Simulation summary

Hf5Zn [P4/mmm], (110) surface, 4.4 Å film by r2SCAN+D3(BJ) -> work function Φ 4.16 eV
monoclinic LaN2 [C2/c], (0 1 0) facet, 4.1 Å slab by optPBE-vdW -> work function Φ 2.60 eV
Ta2CoSi2 [C2/m], (100) surface, 8.4 Å film by DFT-r2SCAN -> work function Φ 4.28 eV
ordered In0.75Ga0.25Te0.125Se0.875, neutral In vacancy (site 3 of 6) in a sheet, 32 atoms per supercell by DFT-HSE06 (remark: doubtful) -> work function Φ 5.77 eV
hexagonal In3Ti2Hf3 [P63/mcm], (11-20) facet, 8.2 Å slab by DFT-PBEsol -> work function Φ 4.56 eV
orthorhombic PtY3 [Pnma], (0 0 1) facet, 12.9 Å slab by HISS -> work function Φ 3.46 eV
Mg3La, (0001) film, about 8 Å thick, with Ca for the outermost La by DFT-PBEsol -> work function Φ 3.40 eV
LaYP2 [R-3m], (11-20) surface, 10.2 Å film by DFT-PBEsol -> work function Φ 3.58 eV
Ru3V, (111)-oriented slab, approx. thickness 9 Å, Ni instead of the outermost Ru by DFT-HSE06 -> work function Φ 4.43 eV
tetragonal W4Ti [I4/m], (1 1 0) facet, 10.0 Å slab by MS-PBEl -> work function Φ 3.97 eV
YbCr2Si2 [I4/mmm], (100) surface, 7.4 Å film by DFT (LDA) (remark: doubtful) -> work function Φ 4.47 eV
tetragonal In2YBa [P4/mmm], (1 1 0) facet, 8.3 Å slab by GAM -> work function Φ 2.97 eV